Simulation summary

Q: What does HSE06 on r2SCAN geometries give for an In atom (bonded to 5 O; 3.19 Å from the defect) at interstitial H (charge +1; as a hydroxyl; nearest metals Zn at 2.4 Å, Zn at 2.6 Å, Zn at 2.6 Å, Zn at 2.8 Å and Zn at 2.9 Å) in indium zinc oxide (amorphous, 1 In per 5 Zn) (remark: such values missed their lab check, which had only other elements; a learned potential made the glass; includes a lasting rearrangement of the glass)?
A: The QCC C_Q for In-115 is -178 MHz.

Q: What does r²SCAN give for an In atom (bonded to 6 O; 2.58 Å from the defect) at interstitial H (charge +1; as a hydroxyl; nearest metals Zn at 2.2 Å, Zn at 2.5 Å, In at 2.6 Å, In at 2.6 Å and In at 2.8 Å) in indium zinc oxide (amorphous, 1 In per 2 Zn) (remark: such values missed their lab check, which had only other elements; a learned potential made the glass)?
A: The QCC C_Q for In-115 is -65 MHz and the η$_Q$ is 0.80.

Task: estimate the LAK on r2SCAN geometries result for an In atom (bonded to 6 O; 3.71 Å from the defect) at an O vacancy (charge +2; the missing O was bonded to 4 In; nearest metals In at 2.2 Å, In at 2.6 Å, In at 2.7 Å, In at 2.8 Å and In at 3.6 Å) in amorphous form of In$_2$O$_3$ (remark: such values missed their lab check, which had only other elements; a learned potential made the glass; includes a lasting rearrangement of the glass).
Answer: QCC C_Q for In-115 273 MHz

Task: estimate the r²SCAN result for an In atom (bonded to 6 O; 3.99 Å from the defect) at an O vacancy holding one H (charge +1; as H on metal; the missing O was bonded to 2 In and 2 Ga; nearest metals Ga at 1.9 Å, Ga at 2.2 Å, In at 2.4 Å, In at 2.4 Å and Zn at 3.5 Å) in amorphous In-Ga-Zn-O (In:Ga:Zn = 2:3:1) (remark: such values missed their lab check, which had only other elements; a learned potential made the glass; the sign means little, as η is near 1).
Answer: QCC C_Q for In-115 129 MHz and η$_Q$ 0.98

Task: estimate the HSE06 on r2SCAN geometries result for an In atom (bonded to 6 O at 2.14 to 2.32 Å) in indium zinc oxide (amorphous, 2 In per 1 Zn) (melt-quench model no. 6, without defects) (remark: such values missed their lab check, which had only other elements; a learned potential made the glass).
Answer: QCC C_Q for In-115 184 MHz

Q: What does r²SCAN give for an In atom (bonded to 5 O; 2.74 Å from the defect) at an O vacancy holding two H (charge 0; as two H on metals; the missing O was bonded to 3 In; nearest metals In at 1.9 Å, In at 2.1 Å, In at 2.3 Å, In at 3.1 Å and Ga at 3.4 Å) in amorphous In-Ga-Zn-O (In:Ga:Zn = 2:1:1) (remark: such values missed their lab check, which had only other elements; a learned potential made the glass)?
A: The QCC C_Q for In-115 is -225 MHz and the η$_Q$ is 0.77.

Q: What does LAK on r2SCAN geometries give for an In atom (bonded to 6 O; 3.99 Å from the defect) at interstitial H (charge +1; as a hydroxyl; nearest metals In at 2.3 Å, In at 2.5 Å, In at 2.8 Å, In at 2.8 Å and In at 2.8 Å) in amorphous In-Ga oxide (In:Ga = 2:1) (remark: such values missed their lab check, which had only other elements; a learned potential made the glass)?
A: The QCC C_Q for In-115 is 187 MHz.

Q: What does r²SCAN give for an In atom (with a share of the trapped electrons; neighbours O at 2.19, 2.20, 2.25, 2.33 and 2.50 Å; nearest metal In at 2.95 Å; 2.49 Å from the defect) at an O vacancy holding one H (charge -1; as H on metal; the missing O was bonded to 1 In, 1 Ga and 1 Zn; nearest metals In at 1.9 Å, Ga at 2.0 Å, Zn at 2.4 Å, In at 2.5 Å and Ga at 3.0 Å) in amorphous In-Ga-Zn-O (In:Ga:Zn = 3:2:1) (remark: such values missed their lab check, which had only other elements; a learned potential made the glass; it may ionize in a larger cell; metals trap two of the electrons, and in HSE06 such forms are almost never as stable as charge +1; includes a lasting rearrangement of the glass)?
A: The QCC C_Q for In-115 is 163 MHz and the η$_Q$ is 0.79.